Calculated properties

At the DFT (r2SCAN) level, AlIn5P4As2 (P3m1) shows a CBM effective mass of 0.08 m_e.
At the r²SCAN+rVV10 level, PbZrO3 (P4mm) (-2% biaxial strain in the (001) plane) shows a CBM effective mass of 0.33 m_e.
According to GW (G0W0 from PBE), Li2ClBr (R-3m) (sheared by +0.75% between the [1-100] and [0001] axes) has a theoretical bandgap energy of 7.35 eV.
At the DFT-PBEsol level, an isolated sheet of FeMnSSe (remark: doubtful) shows a magnetization M of 0.30 μB per atom.
At the MACE-MPA-0 (machine-learned potential) level, Nb7TaP8 (P2/m) shows a frequency of the lowest Γ-point optical mode (negative values denote imaginary frequencies) of -108.5 cm^-1.
At the DFT-PBEsol level, AlGa2InP4 (P-4m2) ([001] axis strained uniaxially by +3%) shows an a-axis lattice constant of 3.885 Å, a c of 11.48 Å, a density of 3.883 g/cc, an average nearest-neighbor distance ⟨d_NN⟩ of 2.396 Å, a smallest first-neighbour distance of gallium of 2.372 Å and a distance from Ga to its farthest first-shell neighbor of 2.384 Å.
According to PET-OMat-S (machine-learned potential), GaBiSe2Te (R3m) (remark: doubtful: it includes the strain energy of another functional's geometry) has a formation energy of -0.28 eV/atom.
According to CHGNet 0.3.0+D3(BJ) (machine-learned potential), GaBNP (P-6m2) has an atomic volume of 14.9 Å³ per atom.